Simulation summary

Formula; Space group; Case; Theory; Remark; Result
CoSi₂ (cobalt silicide); Fm3̄m; Ptᵢ defect; RPBE; not checked against measurements; "E_f − E_f,min for Pt sites, Co-rich limit bounded by zero native defect formation energy 1.23 eV; E_f − E_f,min for Pt sites, Si-rich limit bounded by zero native defect formation energy 2.13 eV; relative formation energy of Pt (most stable site = 0) at chemical potentials midway between the two limits 1.68 eV"
VSi₂ (vanadium silicide); P6₂22; Pt_V defect; r2SCAN; not checked against measurements; "E_f − E_f,min for Pt sites, V-rich limit bounded by zero native defect formation energy 1.23 eV; E_f − E_f,min for Pt sites, Si-rich limit bounded by zero native defect formation energy 0.00 eV; relative formation energy of Pt (most stable site = 0) at chemical potentials midway between the two limits 0.00 eV"